DFT results

GGA-PBEsol run on Ti2Pt3Ni3 [Pmmm] (remark: doubtful: the average over energy may be far from the value at the Fermi level itself, and can even change the other way) finished: density of states within about 0.4 eV of the Fermi energy = 0.585 states/eV per atom
HSE run on MgZn6Se7 [R3m] finished: calculated largest energy gap near the Fermi level = 2.490 eV, calculated energy of the lowest unoccupied state relative to the highest occupied state = 2.490 eV
LAK run on Mg5Au3 [P63/mcm], Li-on-Mg substitution (Li_Mg) (8-fold site), 1-in-20 replacement (remark: doubtful: it includes the strain energy of another functional's geometry) finished: substitution energy E_sub = -0.11 eV
rev-vdW-DF2 run on MoO3-II [P21/m] (remark: doubtful) finished: hole effective mass (harmonic mean over directions) = 1.743 mₑ
HISS run on Sr2Mg6Zn3 [P31m], neutral Sr vacancy (V_Sr), cell size N_atoms = 33 finished: density of states within about 0.4 eV of the Fermi energy = 0.510 states/eV per atom
DFT-LDA run on Mg2GeO4 [I41/amd], Ni-on-Mg substitution (Ni_Mg), 1-in-8 replacement finished: calculated largest energy gap near the Fermi level = 0.867 eV, calculated energy of the lowest unoccupied state relative to the highest occupied state = 0.867 eV [measured: Mg2GeO4 (spinel, Fd-3m): optical gap = 5.1 eV (film, spectroscopic ellipsometry)]
r2SCAN+D3(BJ) run on In3GaSe4 [Pm], 2D slab, 1 ML finished: energy of cleavage = 0.26 J m-2
HLE17 run on BaCuSF, (100) film, about 8 Å thick, with Br for the outermost F finished: calculated minimum direct band gap = 2.521 eV
HISS run on KAsF6(010) surface [C2/m], 15.4 Å thick film finished: calculated minimum direct band gap = 9.568 eV
r2SCAN+D3(BJ)-ATM run on YGaF6(001) surface [Fm-3m], 4.1 Å thick film finished: γ_surf = 0.85 J m-2
r2SCAN+D3(BJ) run on ScIn3GaN5 [R3m], neutral N vacancy (next to 1 Ga and 3 In), 30-atom cell (remark: doubtful) finished: total spin magnetic moment of the cell = 0.125 Bohr magnetons, largest on-site spin moment = 0.014 Bohr magnetons
PET-MAD-S 1.6 (machine-learned potential) run on Mg4Cd5HgTe10 [C222] finished: average volume per atom = 34.6 Å³/atom